CaGeO3 (C2/c); optB86b-vdW; calculated largest gap near EF: 3.226 eV; calculated energy separation between the highest filled and lowest empty states: 3.226 eV
Ca4PtAu (C2/c), (001) surface, 8.2 Å film; DFT-PBEsol; mean density of states in a window of roughly ±0.2 eV centred on EF: 0.618 states/eV per atom
Ba2HgAsBi (No. 9), neutral Va_As center, 30-site supercell, all Δμ = 0 relative to the elemental phases; DFT (LDA) (remark: doubtful: it includes the strain energy of another functional's geometry); E_form: 2.40 eV
PtPd5 (No. 12), (100) surface, 4.5-Å-thick slab; DFT-PBEsol; WF: 5.45 eV
BiTaO4 (No. 2), As_Ta center (site 2 of 2), 12.5% As substitution; DFT-HSE06; lattice parameter a: 5.579 Å; b: 7.661 Å; unit-cell edge length c: 7.720 Å; mean dopant–neighbour distance over the 6 closest atoms: 1.848 Å; ΔV/V (per-atom volumes): -2.200 %
Ga4TeSe2S (No. 6); DFT (LDA); average volume per atom: 24.7 Å3/atom
Mg2Pb3S5 (No. 12), Bi_Pb center (site 1 of 2), substitution level 1/12; TPSSh (remark: doubtful); calculated largest gap near EF: 0.579 eV; cell spin magnetic moment: 0.000 μB; maximum local spin moment: 0.000 μB
Sn2HgBi2 (P-1); DFT-HSE06; calculated bandgap energy: 0.00 eV
HfPt2NiSi4 (No. 6), neutral Va_Pt center (10-fold site), simulation box of 32 atoms; DFT-r2SCAN (remark: doubtful: the cell isn't fully relaxed); mean density of states in a window of roughly ±0.4 eV centred on EF: 0.365 states/eV per atom
Sc4Pd3Zn (No. 123); SG4; mean density of states in a window of roughly ±0.4 eV centred on EF: 0.726 states/eV per atom
ScCoCuIn (F-43m); MACE-MPA-0 (machine-learned potential); GH: 42.10 GPa; modulus of elasticity (Hill average): 111.7 GPa; elastic tensor component C11: 139.4 GPa; elastic tensor component C12: 91.07 GPa; elastic tensor component C44: 61.01 GPa; Poisson's ratio (Voigt–Reuss–Hill average): 0.326
LiTl2TiCl6 (R-3); PBEsol+DMFT; largest paramagnetic-state d-shell local moment at long times: 0.991 μB; largest instantaneous d-shell moment m_inst: 1.382 μB
HfNb3C4 (No. 65), Sc_Nb center (site 1 of 2), substitution level 1/12; DFT-HSE06; energy of substitution: -0.38 eV
La8As3P3N (No. 166), neutral As_P center, 30-site supercell, all Δμ = 0 relative to the elemental phases; PET-OMat-S (machine-learned potential); E_form: 0.15 eV
SrAs (No. 187), Pb_As center, 12.5% Pb substitution; DFT-r2SCAN; calculated energy separation between the highest filled and lowest empty states: 0.000 eV
TiMo2Ge6 (C222), neutral Mo vacancy, 36-atom cell; DFT-r2SCAN; mean density of states in a window of roughly ±0.4 eV centred on EF: 0.386 states/eV per atom
NbSnTe3Se (No. 6); DFT-HSE06; mean density of states in a window of roughly ±0.4 eV centred on EF: 0.289 states/eV per atom
InSnSe3 (No. 2), neutral Sn_i center, simulation box of 30 atoms; DFT-r2SCAN; largest displacement of a host atom: 0.217 Å
SnGe3 (No. 5), neutral Va_Sn center (site 1 of 2), 36-atom supercell, Sn-rich conditions; mBEEF (remark: doubtful: it includes the strain energy of another functional's geometry); E_form: 3.05 eV
CuMnBiSe3 (No. 11), (010) surface, 3.9-Å-thick slab; DFT-PBEsol (remark: not the ground state); electron affinity χ: 4.59 eV
Hf2Ti4In3 (C2/m); r2SCAN+SOC; mean density of states in a window of roughly ±0.4 eV centred on EF: 0.876 states/eV per atom
PtAg (No. 164); DFT (LDA); mean density of states in a window of roughly ±0.2 eV centred on EF: 0.717 states/eV per atom; ⟨vF⟩: 5.078 10⁵ m/s
AgAuS2 (No. 12), (010) surface, 7.2-Å-thick slab; MVS; mean density of states in a window of roughly ±0.2 eV centred on EF: 0.495 states/eV per atom
Hf3SSe2Te3 (R3); DFT (LDA) (remark: doubtful: it includes the strain energy of another functional's geometry); heat of formation: -1.11 eV atom⁻¹
IrPt3Sb8 (R-3), (0001) surface, 3.7 Å film; DFT-PBEsol; mean density of states in a window of roughly ±0.2 eV centred on EF: 0.521 states/eV per atom
PtAgBi6 (No. 148), (11-20) surface, 3.5-Å-thick slab; MGGAC; mean density of states in a window of roughly ±0.2 eV centred on EF: 0.449 states/eV per atom
pyrite-type MgO2, Nb_Mg center, substitution level 1/8; DFT (LDA); cell spin magnetic moment: 2.998 μB; maximum local spin moment: 0.443 μB
TaSiTe (No. 129), free-standing 2D crystal, 3L; HSE06+D3(BJ); calculated bandgap energy: 0.00 eV
MgCd2Zn5O8 (Pm), neutral O interstitial, 32-atom cell; DFT-PBEsol; calculated largest gap near EF: 0.489 eV; calculated energy separation between the highest filled and lowest empty states: 0.489 eV
In6Ga2TeSe7 (No. 8), free-standing 2D crystal, 1L nanosheet; r2SCAN+D3(BJ); heat of formation: -0.57 eV atom⁻¹
AuAgSn2 (No. 11), (010) surface, 4.3-Å-thick slab; DFT-PBEsol; nearest-neighbor distance averaged over all atoms: 2.746 Å; vertical distance between the film's topmost and bottommost nuclei: 3.225 Å; shortest interatomic contact: 2.728 Å
Y2ZrAs3 (No. 139), (100) surface, 8.0-Å-thick slab; PET-OMAD-S (machine-learned potential); specific surface energy: 1.36 J/m2